[PBEsol] mercury tungstate [I41/a]: CBM effective mass = 0.52 mₑ
[PBEsol] Mg2CuAlS4 [I-42m], in the unit cell of Mg2CuAlSe4: CBM effective mass = 0.20 mₑ
[GLLB-SC] Ga4SiC4 [P63mc], -0.75% (0001) biaxial strain: CBM effective mass = 0.31 mₑ
[PBEsol] LaMnSbO6 [P312]: CBM effective mass = 1.12 mₑ
[PBEsol] MgHgCdSe3 [P3m1] (remark: doubtful: the gap is so narrow that the bands may be inverted): CBM effective mass = 0.04 mₑ
[rVV10] Ca2CrO3Br [P4/nmm] (remark: not the ground state; doubtful): CBM effective mass = 1.37 mₑ
[PBEsol] beta-magnesium molybdate, under uniaxial strain of +3% in the [100] direction: CBM effective mass = 3.08 mₑ
[r2SCAN] Ca2Ti2SnO8 [C2/m], under uniaxial strain of -3% in the [001] direction (remark: doubtful): CBM effective mass = 2.44 mₑ
[r2SCAN] CdZrSi2O7 [C2], under uniaxial strain of -3% in the [100] direction: CBM effective mass = 0.57 mₑ
[PBEsol+U] InBiTa2O8 [I-4]: CBM effective mass = 0.95 mₑ
[r2SCAN] BaSrHf2O6 [R3m], in the unit cell of BaSrTi2O6: CBM effective mass = 0.43 mₑ
[PBEsol] RbLiH2Br2Cl2 [C2], +2.4% [010] uniaxial strain, lateral dimensions fixed: CBM effective mass = 0.41 mₑ